Simulation summary

CdZnSSe (space group No. 25), (001) in-plane biaxial strain of +0.8% by PBE => hole mass (harmonic mean over directions) 0.243 m_e, energy relative to the unstrained cell 0.457 meV/atom, mean in-plane stress, positive in tension 0.459 GPa
HfZr₂MoO₈ (space group No. 25) by PBE => hole mass (harmonic mean over directions) 2.019 m_e, largest spin moment on one atom 1.716 μB
Mg₃ZnO₄ (space group No. 44), +2% uniaxial strain parallel to [100] by PBE => hole mass (harmonic mean over directions) 1.950 m_e, energy relative to the unstrained cell 1.294 meV/atom, uniaxial stress, positive in tension 1.859 GPa
cubic SrF2 (space group Fm-3m), +1.6% biaxial strain in the (110) plane, other dimensions held by PBE (remark: doubtful) => hole mass (harmonic mean over directions) 2.259 m_e
MgZnSe₂ (space group No. 166) by WC (remark: doubtful: the gap is so narrow that the bands may be inverted) => hole mass (harmonic mean over directions) 0.563 m_e
CdPbTe₂ (space group No. 115) by PBE => hole mass (harmonic mean over directions) 0.557 m_e
CuGaCl₄ (space group No. 65), P = 8 GPa by PBEsol (remark: doubtful) => hole mass (harmonic mean over directions) 1.852 m_e
zinc-blende SiC by WC => hole mass (harmonic mean over directions) 0.482 m_e; vs experimental value: hole mass = 0.45 m_e (3C)
BaPbSn2O6 (space group P4/mmm) by PW91 (remark: doubtful) => hole mass (harmonic mean over directions) 1.562 m_e
MgGeO₃ (space group No. 12), (001) in-plane biaxial strain of +3% by GLLB-SC (remark: doubtful) => hole mass (harmonic mean over directions) 1.618 m_e
GeSiO₄ (space group No. 9) by PBE (remark: doubtful) => hole mass (harmonic mean over directions) 4.410 m_e
YSc₃Al₂N₆ (space group No. 5), (001) in-plane biaxial strain of +2% by PBE => hole mass (harmonic mean over directions) 0.412 m_e, energy relative to the unstrained cell 12.35 meV/atom, mean in-plane stress, positive in tension 8.550 GPa
Mg₂Zn₃O₅ (space group No. 44) by PW91 => hole mass (harmonic mean over directions) 1.223 m_e
TiPI (space group P3m1) by LDA => hole mass (harmonic mean over directions) 0.392 m_e
Y2Sc3Al2InN8 (space group Pmm2), +1.8% shear strain between [100] and [010] by r2SCAN => hole mass (harmonic mean over directions) 0.446 m_e, energy relative to the unstrained cell 1.827 meV/atom, shear stress 2.781 GPa
HfSn3O8 (space group C222), -0.75% biaxial strain in the (001) plane by r2SCAN (remark: doubtful) => hole mass (harmonic mean over directions) 2.605 m_e
CsAu₃AsCl (space group No. 156) by PBE => hole mass (harmonic mean over directions) 0.330 m_e, elastic constant C11 25.14 GPa, elastic constant C12 9.95 GPa, elastic constant C13 6.68 GPa, elastic constant C33 8.99 GPa
cubic PbTiO3 (space group Pm-3m) by PBE => hole mass (harmonic mean over directions) 0.416 m_e
Mg₂Zn₂STe₃ (space group No. 25) by r2SCAN => hole mass (harmonic mean over directions) 0.504 m_e
SnO (space group No. 31), +2% uniaxial strain parallel to [001] by PBE+D3(BJ) => hole mass (harmonic mean over directions) 0.878 m_e
ZrTiO₄ (space group No. 7), +1.5% uniaxial strain parallel to [100] by PBE (remark: doubtful) => hole mass (harmonic mean over directions) 2.741 m_e
BaSrBi₄O₁₂ (space group No. 10) by PBE (remark: doubtful) => hole mass (harmonic mean over directions) 4.870 m_e
La3NbO7 (space group Cmcm) by PBE => hole mass (harmonic mean over directions) 2.218 m_e
Sr₂CaMoO₆ (space group No. 225), P = 2 GPa by PBE (remark: doubtful) => hole mass (harmonic mean over directions) 1.528 m_e